Computed values

- Bi2O2Se in I4/mmm, No. 139, pressurized to 5 GPa: r²SCAN relative volume variation -5.059 %
- ordered CaSe0.25Te0.75 in Cmmm, No. 65, +3% strain applied along the [010] axis: PBEsol ΔE vs. the undeformed cell 6.924 meV/atom, stress along the uniaxial loading direction (positive for tension) 2.353 GPa